Formula & Symmetry & Case & Theory & Remark & Nitrogen-14 hyperfine interaction tensor eigenvalue closest to zero [MHz] & Principal component of A(¹⁴N) with the second-largest magnitude [MHz] & Largest-magnitude principal value of the ¹⁴N hyperfine tensor [MHz] & Core-polarization correction to the ¹⁴N Fermi-contact hyperfine coupling [MHz] \\
\hline
β-N4Si3 & P6_3/m & defect pair of phosphorus on the silicon site and phosphorus on the silicon site, charge -1, spin 1/2, about C1 symmetry, nucleus: N with 2 Si at 1.64 Å, 2.45 Å from the atom with the most spin & hybrid DFT (HSE06) & this charge is never the stable one & 31.1 & 31.2 & 44.6 & -3.78 \\